Compound & Symmetry & System & Theory & Remark & Result \\
\hline
C$_{2}$H$_{6}$Se$_{2}$ & Fdd2 & - & r²SCAN+D4 & - & volume 13 Å³ per atom \\
DyThNi$_{4}$ & F$\bar{4}$3m & - & DFT (r2SCAN) & - & shear modulus 49 GPa; Young's modulus 130 GPa \\
LiFeSiO$_{4}$ & Pc & - & r²SCAN+U & - & shear modulus 30 GPa; Young's modulus 78 GPa \\
Ca2AuN & Cmcm & (150) surface & DFT (r2SCAN) & perhaps lowered by a distortion & surface energy 0.7 J/m² \\
BeAl$_{2}$SiN$_{4}$ & I$\bar{4}$2m & - & DFT (r2SCAN) & - & net magnetic moment 0.0 μB per atom \\
MgBeSi$_{2}$N$_{4}$ & I$\bar{4}$ & - & DFT (r2SCAN) & - & shear modulus 134 GPa; Young's modulus 331 GPa \\
BaCd$_{2}$O$_{3}$ & Cmcm & - & hybrid DFT (HSE06) & - & volume 17 Å³ per atom \\
BaPb & Cmcm & - & DFT (r2SCAN) & - & density 6.85 g/cm³; energy above competing phases -56 meV/atom; cohesive energy 3.22 eV/atom; states at Fermi level 0.28 per eV per atom \\
Ca$_{3}$Si$_{4}$(10$\bar{1}$3) surface & P6$_{3}$/m & - & DFT (r2SCAN) & may be polar & surface energy 1.0 J/m² \\
CeY$_{4}$S$_{7}$ & Cm & - & DFT (r2SCAN) & - & bulk modulus 78 GPa \\
Nb$_{2}$VC$_{2}$ & R$\bar{3}$m & - & DFT (r2SCAN) & - & volume 12 Å³ per atom \\
YRhGe & Pnma & - & DFT (r2SCAN) & - & volume 19 Å³ per atom \\
AsTe2 & C2/m & - & rev-vdW-DF2 & - & formation energy 0.0 eV per atom \\
Ba$_{2}$AgO$_{3}$ & Immm & - & hybrid DFT (HSE06) & - & calculated least direct gap 1.31 eV \\
Fe2IrGa & F-43m & - & DFT (r2SCAN) & - & largest atomic moment 2.98 μB; magnetisation 1.30 T; size of the spin polarisation at Fermi level 45 %; lead of parallel spins over the best other order 128 meV per magnetic atom \\
Al$_{2}$CS & P$\bar{4}$m2 & - & DFT (r2SCAN) & - & volume 15 Å³ per atom \\